Simulation summary

* an isolated pair of neutral C and Nb atoms, lowest electronic state found, spin-unrestricted: scalar-relativistic r2SCAN ⟨S**2⟩ at r = 1.5 Å 1.00
* isolated system of one neutral sodium atom and one neutral technetium atom, lowest electronic state found, spin-unrestricted: scalar-relativistic r2SCAN ⟨S**2⟩ at r = 0.2 Å 6.00, ⟨S**2⟩ at r = 0.25 Å 0.00, ⟨S**2⟩ at r = 0.3 Å 0.00, ⟨S**2⟩ at r = 0.35 Å 0.00, ⟨S**2⟩ at r = 0.4 Å 0.00, ⟨S**2⟩ at r = 0.45 Å 2.01
* an isolated pair of neutral Ru and W atoms, lowest electronic state found, spin-unrestricted: scalar-relativistic r2SCAN ⟨S**2⟩ at r = 1.4 Å 2.01, ⟨S**2⟩ at r = 1.5 Å 2.01, ⟨S**2⟩ at r = 1.6 Å 2.02, ⟨S**2⟩ at r = 1.8 Å 2.10, ⟨S**2⟩ at r = 2 Å 2.18
* isolated system of one neutral lithium atom and one neutral lutetium atom, lowest electronic state found, spin-unrestricted: scalar-relativistic r2SCAN ⟨S**2⟩ at r = 0.125 Å 12, ⟨S**2⟩ at r = 0.15 Å 6.01, ⟨S**2⟩ at r = 0.2 Å 6.01, ⟨S**2⟩ at r = 0.25 Å 6.01, ⟨S**2⟩ at r = 0.3 Å 6.01, ⟨S**2⟩ at r = 0.35 Å 6.01